We ran r²SCAN+rVV10 on a free-standing (110) film of 8 cation layers cut from polar orthorhombic (Pca21) HfO2 (polar axis c, with 3 NH3 taken up on each face per 36 Å² cell) (remark: not checked against measurements) and found that its average nearest-neighbour bond length in cation plane 1 counted inwards from the surface (mean of upper and lower faces) is 2.117 Å, its average nearest-neighbour bond length in cation plane 2 counted inwards from the surface (mean of upper and lower faces) is 2.133 Å, its average nearest-neighbour bond length in cation plane 3 counted inwards from the surface (mean of upper and lower faces) is 2.126 Å and its average nearest-neighbour bond length in cation plane 4 counted inwards from the surface (mean of upper and lower faces) is 2.130 Å.
When a substrate-free Hf0.5Zr0.5O2 film with a thickness of 8 cation layers, cut parallel to the (011) plane of the polar Pca21 crystal (polar axis along c, alternating Hf and Zr planes, 1 H2O adsorbed per 37 Å² surface cell on each side) is calculated with r²SCAN+rVV10 (remark: not checked against measurements; it may have no barrier to the lower form; only metastable), the ⟨d_bond⟩ in cation layer 1 from the P+ face is 2.091 Å, the ⟨d_bond⟩ in cation layer 2 from the P+ face is 2.148 Å, the ⟨d_bond⟩ in cation layer 3 from the P+ face is 2.117 Å, the ⟨d_bond⟩ in cation layer 4 from the P+ face is 2.127 Å, the ⟨d_bond⟩ in cation layer 5 from the P+ face is 2.118 Å and the ⟨d_bond⟩ in cation layer 6 from the P+ face is 2.127 Å.
We ran r²SCAN+rVV10 on a substrate-free ZrO2 film with a thickness of 6 cation layers, cut parallel to the (100) plane of the polar Pca21 crystal (c-axis polarization, 1 HCl added to each side of the slab, in-plane cell area 26 Å²) (remark: not checked against measurements) and found that its average nearest-neighbour bond length in cation plane 1 counted inwards from the surface (mean of upper and lower faces) is 2.159 Å, its average nearest-neighbour bond length in cation plane 2 counted inwards from the surface (mean of upper and lower faces) is 2.137 Å and its average nearest-neighbour bond length in cation plane 3 counted inwards from the surface (mean of upper and lower faces) is 2.143 Å.
When a free-standing (001) film of 2 cation layers cut from α-PbO2-type (Pbcn) TiO2 (indexed on a 4.5 × 5.5 × 4.9 Å cell, bare) is calculated with r²SCAN+rVV10 (remark: not checked against measurements; the film left that phase as it relaxed, and what it became depends on the search), the average nearest-neighbour bond length in cation plane 1 counted inwards from the surface (mean of upper and lower faces) is 1.861 Å.